First-principles data

DFT (PBEsol) predicts that AlCuCa (I4/mmm, #139) has a K0 of 52 GPa.
r²SCAN+SOC gives Cu substituting for Ru in RuN2 (Pnnm) (1 in 8) (remark: doubtful: it includes the strain energy of another functional's geometry) a ΔE_sub of 0.9 eV.
hybrid DFT (HSE06) gives the (100) surface of Pb7S3Se4 (C2/m) (8.6 Å film) a surface energy γ of 0.4 J m⁻².
PET-OMat-S (machine-learned potential) predicts that Pt substituting for Ir (site 2 of 2) in WFeIr6 (P4/mmm) (1 in 24) has a ΔE_sub of 0.0 eV.